{"compound": "AlCl3 on Si(111) whose top Si atoms each carry one F", "system": "coverage 0.87 × 10¹⁴ cm⁻², molecular state", "method": "HSE06-D3//r2SCAN+rVV10", "remark": "not checked against measurements; an idealized termination; counts from the monomer, though the vapour can be largely dimers", "E_slab+ads − E_slab − E_ads,free [eV]": -0.64}
{"compound": "1,3-diisopropyltriazene adsorbed on α-cristobalite SiO2(101) with 4.9 single silanols per nm²", "system": "coverage 0.61 per nm², intact", "method": "r2SCAN+rVV10", "remark": "this method missed its lab check", "E_slab+ads − E_slab − E_ads,free [eV]": -1.06}
{"compound": "AsH3 adsorbed on Ru(0001) bearing a monolayer H overlayer in fcc hollows", "system": "coverage 0.99 × 10¹⁴ cm⁻², molecular state", "method": "rev-vdW-DF2", "remark": "not checked against measurements", "E_slab+ads − E_slab − E_ads,free [eV]": -0.18}
{"compound": "CH3 on Si-terminated hexagonal MoSi2(10-11)", "method": "optB88-vdW//rev-vdW-DF2", "remark": "the same calculation in rev-vdW-DF2 missed its lab check", "chemisorption or physisorption energy (negative if bound) [eV]": -2.43, "formation energy ΔE_f with respect to gaseous CH4 and H2 [eV]": -0.02}
{"compound": "MoCl5 adsorption complex on OH-covered amorphous HfO2, with 6.7 OH groups/nm²", "system": "coverage 0.84 × 10¹⁴ cm⁻², molecular state", "method": "r2SCAN+rVV10", "remark": "not checked against measurements; one small patch, and a learned potential made the glass; a bond of the surface opens", "E_slab+ads − E_slab − E_ads,free [eV]": -2.87}
{"compound": "AlMe2Cl adsorbed on bare rutile TiO2(110)", "system": "coverage 0.87 per nm², intact", "method": "ωB97M-V//r2SCAN+rVV10", "remark": "not checked against measurements; depends on the slab's thickness; counts from the monomer, though the vapour can be largely dimers", "E_slab+ads − E_slab − E_ads,free [eV]": -2.12}
{"compound": "hexafluoroacetylacetone (enol) adsorbed on Ir(111), with a quarter layer of O in fcc hollows (2×2)", "system": "coverage 0.98 × 10¹⁴ cm⁻², molecular state", "method": "vdW-DF2", "remark": "not checked against measurements; a bond of the surface opens", "E_slab+ads − E_slab − E_ads,free [eV]": -0.32}
{"compound": "CoCp(CO)2 adsorbed on amorphous Si3N4 with 4.3 NH2 and 4.3 NH per nm²", "system": "coverage 0.86 per nm², intact", "method": "HSE06-D3//r2SCAN+rVV10", "remark": "not checked against measurements; one small patch, and a learned potential made the glass; the surface is metastable, as it has a lower form", "E_slab+ads − E_slab − E_ads,free [eV]": -0.81}
{"compound": "NO adsorbed on amorphous Al2O3 with 7.2 F per nm²", "system": "coverage 0.90 × 10¹⁴ cm⁻², molecular state", "method": "ωB97M-V//r2SCAN+rVV10", "remark": "not checked against measurements; one small patch, and a learned potential made the glass; the surface is metastable, as it has a lower form", "E_slab+ads − E_slab − E_ads,free [eV]": -0.48}
{"compound": "SiCl2 on Ni/Si-terminated NiSi(111) with 13.0 preadsorbed Si atoms per nm²", "system": "1.16 nm² of surface per periodic cell", "method": "optB88-vdW//rev-vdW-DF2", "remark": "the same calculation in rev-vdW-DF2 missed its lab check on clean surfaces", "chemisorption or physisorption energy (negative if bound) [eV]": -2.16, "weakening of adsorption relative to the clean surface (positive if weaker) [eV]": 0.23}
{"compound": "Rh(EtCp)(cod) adsorbed on Rh(111) precovered with 1.3 (EtCp) per nm²", "system": "1.57 nm² cell, cod: 1,5-cyclooctadiene", "method": "optB88-vdW//rev-vdW-DF2", "remark": "the same calculation in rev-vdW-DF2 missed its lab check on clean surfaces", "chemisorption or physisorption energy (negative if bound) [eV]": -1.48, "weakening of adsorption relative to the clean surface (positive if weaker) [eV]": 0.14}
{"compound": "Al(CH3CH(CH2)CH3)2(Me-amd)/RhAl(110) (Al/Rh-terminated)", "system": "Me-amd: N,N'-dimethylacetamidinate", "method": "optB88-vdW//rev-vdW-DF2", "remark": "the same calculation in rev-vdW-DF2 missed its lab check", "chemisorption or physisorption energy (negative if bound) [eV]": -2.09, "E_f (vs. Al(s), CH4(g), NH3(g), H2(g)) [eV]": 6.00}
{"compound": "AlH2(N(CH3)2) adsorbed on the W(110) surface", "method": "rev-vdW-DF2", "remark": "this method missed its lab check", "chemisorption or physisorption energy (negative if bound) [eV]": -3.45, "E_f (vs. Al(s), CH4(g), NH3(g), H2(g)) [eV]": -1.07}
{"compound": "Al(Me-amd)(C2H5)2* on mixed Al/Ni-terminated NiAl(110)", "system": "Me-amd: N,N'-dimethylacetamidinate", "method": "RPBE//rev-vdW-DF2", "remark": "the same calculation in rev-vdW-DF2 missed its lab check", "chemisorption or physisorption energy (negative if bound) [eV]": 0.50, "E_f (vs. Al(s), CH4(g), NH3(g), H2(g)) [eV]": 8.06}
{"compound": "iPrOH adsorbed on Si0.5Ge0.5(100)-(2×1), with one Cl on each dimer atom", "system": "coverage 0.82 per nm², intact", "method": "RPBE-D3//r2SCAN+rVV10", "remark": "not checked against measurements; one random arrangement of the alloy", "E_slab+ads − E_slab − E_ads,free [eV]": -0.18}
{"compound": "TiCl4 on Ge(111) whose top Ge atoms each carry one Cl", "system": "coverage 0.80 × 10¹⁴ cm⁻², molecular state", "method": "RPBE-D3//r2SCAN+rVV10", "remark": "not checked against measurements", "E_slab+ads − E_slab − E_ads,free [eV]": -0.29}
{"compound": "Si(nPr)Cl3 adsorbed on bare Mo(110)", "system": "coverage 0.89 × 10¹⁴ cm⁻², molecular state", "method": "rev-vdW-DF2", "remark": "the same calculation in r2SCAN+rVV10 missed its lab check; at best metastable, as a reacted form is lower in r2SCAN+rVV10", "E_slab+ads − E_slab − E_ads,free [eV]": -0.89}
{"compound": "HCl adsorbed on bare Pt(111)", "system": "coverage 0.94 per nm², intact", "method": "vdW-DF2", "remark": "the same calculation in r2SCAN+rVV10 missed its lab check; at best metastable, as a reacted form is lower in r2SCAN+rVV10", "E_slab+ads − E_slab − E_ads,free [eV]": -0.20}
{"compound": "hydroxylated rutile SnO2(110) with 4.7 terminal OH and 4.7 bridging OH per nm², with HBr adsorbed", "system": "coverage 0.78 × 10¹⁴ cm⁻², molecular state", "method": "ωB97M-V//r2SCAN+rVV10", "remark": "not checked against measurements; depends on the slab's thickness; at best metastable, as a reacted form is lower in r2SCAN+rVV10", "E_slab+ads − E_slab − E_ads,free [eV]": -0.25}